Simulation summary

1. Sr7Bi16TiO48 [#162]: DFT-PBEsol density 7.14 g/cm³, energy above competing phases 95 meV/atom, states at Fermi level 0.13 per eV per atom
2. TiAuAl2 [#123]: r2SCAN+rVV10 density 7.95 g/cm³, energy above competing phases -29 meV/atom, cohesive energy 4.59 eV/atom, states at Fermi level 0.43 per eV per atom
3. LiCu4Au3 [#123]: DFT-r2SCAN density 12.66 g/cm³, cohesive energy 3.53 eV/atom, states at Fermi level 0.259 per eV per atom
4. ZnMoO4 [#13]: r2SCAN+rVV10 density 5.79 g/cm³, energy above competing phases -60 meV/atom, cohesive energy 5.21 eV/atom [experimental value: ZnMoO4 (P-1): density = 4.34 g/cm³]
5. TiVCu [P4/nmm]: DFT-r2SCAN density 6.42 g/cm³, energy above competing phases -1 meV/atom, cohesive energy 4.51 eV/atom, states at Fermi level 0.82 per eV per atom
6. ScPt2 [#141]: DFT-r2SCAN density 14.77 g/cm³, energy above competing phases -27 meV/atom, cohesive energy 6.35 eV/atom, states at Fermi level 0.35 per eV per atom
7. Sm2Pd4Ga3 [#64]: DFT-r2SCAN density 9.46 g/cm³, energy above competing phases 13 meV/atom, states at Fermi level 0.57 per eV per atom
8. RhSbSe [#198]: DFT-r2SCAN density 8.36 g/cm³, energy above competing phases -126 meV/atom, cohesive energy 4.13 eV/atom [experimental value: density = 8.56 g/cm³ (pyrite type, 298 K, ordered, X-ray density)]
9. MnP-type IrSi [#62]: DFT-r2SCAN density 12.95 g/cm³, energy above competing phases -28 meV/atom, cohesive energy 6.63 eV/atom, states at Fermi level 0.35 per eV per atom [experimental value: density = 13.067 g/cm³ (MnP type, X-ray density)]
10. Ba7Sr8LuO2(O2)15 [#1]: r2SCAN0 density 5.32 g/cm³, energy above competing phases 66 meV/atom
11. luzonite Ga3AlAs4: DFT-r2SCAN density 4.89 g/cm³, energy above competing phases 2 meV/atom
12. Pt5Cu3 [#166]: DFT-r2SCAN density 17.21 g/cm³, energy above competing phases 2 meV/atom, cohesive energy 5.16 eV/atom, states at Fermi level 0.51 per eV per atom
13. alpha-ZnP2O6 [C2/c]: DFT-r2SCAN density 3.63 g/cm³, energy above competing phases -35 meV/atom, cohesive energy 5.03 eV/atom [experimental value: ZnP2O6 (amorphous): density = 2.88 g/cm³ (melt-quenched glass)]
14. Y4Zn3In [R-3m]: DFT-r2SCAN density 5.84 g/cm³, energy above competing phases 17 meV/atom, cohesive energy 3.36 eV/atom, states at Fermi level 0.87 per eV per atom
15. LiTa3O8 [#15]: r2SCAN+rVV10 density 8.29 g/cm³, energy above competing phases -9 meV/atom, cohesive energy 7.20 eV/atom
16. K2W2O7 [#14]: DFT-r2SCAN density 5.78 g/cm³, energy above competing phases -20 meV/atom, cohesive energy 5.81 eV/atom
17. Ru2IrB2 [P4/mbm]: DFT-r2SCAN density 12.98 g/cm³, energy above competing phases 177 meV/atom, cohesive energy 6.51 eV/atom, states at Fermi level 0.51 per eV per atom
18. YIr2B2 [#70]: DFT-r2SCAN density 11.28 g/cm³, energy above competing phases -20 meV/atom, cohesive energy 6.99 eV/atom, states at Fermi level 0.42 per eV per atom
19. Sb5Se5S2 [#12]: r2SCAN+D4 density 5.42 g/cm³, energy above competing phases 89 meV/atom, states at Fermi level 0.19 per eV per atom
20. Sr4CuGa3 [#25]: DFT-r2SCAN density 4.24 g/cm³, energy above competing phases 43 meV/atom, cohesive energy 2.81 eV/atom, states at Fermi level 0.75 per eV per atom
21. Sr3Ge2As4 [#15]: DFT-r2SCAN density 4.66 g/cm³, energy above competing phases 9 meV/atom, cohesive energy 3.69 eV/atom
22. W3Cr [#225]: DFT-r2SCAN density 16.82 g/cm³, energy above competing phases 123 meV/atom, cohesive energy 6.72 eV/atom, states at Fermi level 0.33 per eV per atom
23. Fe13Si2 [P-1]: DFT-r2SCAN density 7.51 g/cm³, energy above competing phases 11 meV/atom, cohesive energy 4.79 eV/atom, states at Fermi level 0.52 per eV per atom
24. Zr4TiN5 [#12]: DFT-r2SCAN density 6.92 g/cm³, energy above competing phases 47 meV/atom, cohesive energy 7.03 eV/atom, states at Fermi level 0.37 per eV per atom
25. Cs3AuSn4 [#59]: DFT-r2SCAN density 5.06 g/cm³, energy above competing phases -45 meV/atom, cohesive energy 2.72 eV/atom
26. NbMo [#65]: DFT-r2SCAN density 9.41 g/cm³, energy above competing phases 49 meV/atom, cohesive energy 6.09 eV/atom, states at Fermi level 0.59 per eV per atom
27. Sc6As5Te [#12]: r2SCAN+rVV10 density 5.07 g/cm³, energy above competing phases 14 meV/atom, cohesive energy 5.18 eV/atom, states at Fermi level 0.20 per eV per atom
28. Cr2NbO6 [#136]: DFT-r2SCAN density 5.23 g/cm³, energy above competing phases 17 meV/atom, cohesive energy 5.91 eV/atom, states at Fermi level 0.22 per eV per atom
29. Zr(HF)(HNO3)15(XeF2)12(NO3)Xe3F7 [#8]: r2SCAN+D4 density 3.24 g/cm³, energy above competing phases 160 meV/atom
30. CuHf6N4 [#63]: DFT-r2SCAN density 13.33 g/cm³, energy above competing phases 11 meV/atom, cohesive energy 7.04 eV/atom, states at Fermi level 0.25 per eV per atom
31. ScTi3N4 [#65]: DFT-r2SCAN density 5.15 g/cm³, energy above competing phases 11 meV/atom, cohesive energy 6.64 eV/atom, states at Fermi level 0.38 per eV per atom
32. Mg16OS15 [#217]: r2SCANh density 2.12 g/cm³, energy above competing phases 64 meV/atom